DFT (LDA) gives a Ga dopant on an In site (Ga_In) (8-fold site) in La3Zn8In3 [C2/m, No. 12] (1/6 substitution) (remark: doubtful: it includes the strain energy of another functional's geometry) an energy of substitution of -0.05 eV.

DFT (r2SCAN) predicts that Ba3La3As2PSe3 [Cm] has a calculated electronic band gap of 1.10 eV.

r2SCAN+rVV10 gives the (100) surface plane of CaPt2Ga2 [I4/mmm, No. 139] (film thickness 6.1 Å) a surface energy per unit area of 1.27 J m⁻².

OFR2 gives the (10-11) surface plane of Ni2Se3 [R-3c, No. 167] (film thickness 10.0 Å) a workfunction of 5.24 eV.

DFT (r2SCAN) predicts that the (100) surface plane of YZrBi [P4/nmm, No. 129] (film thickness 6.5 Å) has a ⟨dNN⟩ of 3.129 angstrom, a slab thickness between the outermost nuclei of 4.609 angstrom and a separation of the closest pair of atoms of 3.027 angstrom.

DFT-PBEsol predicts that an Au dopant on a Ni site (Au_Ni) in Zr3CoNiSi3 [Amm2, No. 38] (1/6 substitution) has a density of states within about 0.4 eV of the Fermi energy of 0.685 states/eV per atom.

HSE12s gives a neutral Ta antisite on the Mo site (Ta_Mo) in TaNb6MoC4 [P3m1, No. 156] (supercell size: 48 atoms) a density of states within about 0.4 eV of the Fermi energy of 0.285 states/eV per atom.

TASK predicts that W substituting for V in Bi4V2O11 [P-1] (1 in 4) (remark: doubtful: differences from other cells or methods may come from unequal k-meshes, smearings or other settings) has a maximum local spin moment of 0.980 μB.

r2SCAN+SOC predicts that the (110) surface plane of TaWSi4 [P4/mmm, No. 123] (film thickness 11.4 Å) has a surface energy per unit area of 2.39 J m⁻².

hybrid DFT (HSE06) gives the (001) surface plane of ZrCuSi [Pnma, No. 62] (film thickness 7.2 Å) a workfunction of 3.27 eV.

SOGGA gives BaCaAu2 [P4/mmm] a density of states within about 0.2 eV of the Fermi energy of 0.680 states/eV per atom and an average Fermi velocity of 5.118 10⁵ m/s.

DFT-PBEsol gives YS2 (yttrium disulfide) [P21/c, No. 14] a ΔEf of -1.86 eV per atom.

DFT-PBEsol predicts that In3Al2P3Sb2 [R3m] has a ΔEf of -0.16 eV per atom.

DFT-PBEsol gives Ca4PbTe5 [I4/mmm, No. 139] a wavenumber of the lowest-lying optical phonon at the Brillouin zone centre (negative if imaginary) of 26.95 cm^-1.

MS-PBEl gives a neutral Pd vacancy (V_Pd) (site 3 of 4) in Pt2Pd8Bi [P-1, No. 2] (supercell size: 33 atoms) a density of states within about 0.4 eV of the Fermi energy of 1.180 states/eV per atom.

SOGGA11 predicts that Fe2B2O5 (iron pyroborate) [P-1, No. 2] has a density of states within about 0.4 eV of the Fermi energy of 0.227 states/eV per atom, a spin polarization near EF of -99.63 % and a maximum local spin moment of 3.612 μB.

PET-OMat-S (machine-learned potential) predicts that Y2Ni3 [Cmce, No. 64] has a wavenumber of the lowest-lying optical phonon at the Brillouin zone centre (negative if imaginary) of 61.47 cm^-1.

DFT (r2SCAN) gives Re substituting for Cd in CdAs2 [I4122] (1 in 8) an energy of substitution of 3.61 eV.

DFT-PBEsol gives Zr2Ge [I4/mmm, No. 139] (remark: without LO-TO splitting) a highest Γ-point phonon frequency of 254 cm^-1.

DFT-PBEsol gives CoNi3Cu10 [C2] an average bond length from Co to its 12 closest atoms of 2.495 angstrom and an average bond length from Ni to its 12 closest atoms of 2.493 angstrom.

hybrid DFT (HSE06) gives a Sr dopant on a Cd site (Sr_Cd) in CdIn2O4 (cadmium indate) [I41/amd, No. 141] (1/4 substitution) (remark: doubtful: it includes the strain energy of another functional's geometry) an energy of substitution of -3.36 eV.

DFT-PBEsol predicts that the (110) surface plane of SrGeV2O8 [C2/m, No. 12] (film thickness 9.2 Å) has a calculated electronic band gap of 2.50 eV.

DFT (r2SCAN) gives a neutral Mg vacancy (V_Mg) in MgLa7 [Fm-3m, No. 225] (Mg-rich limit, 32-atom supercell) a formation enthalpy of 1.86 eV.

hybrid DFT (HSE06) predicts that the (100) surface of ZnTe [P42/mnm] (18.5 Å film) has a calculated smallest valence-to-conduction band gap at the same k-point of 2.471 eV. Experiment gives bulk ZnTe (cubic, F-43m) a band gap of 2.25 eV (300 K).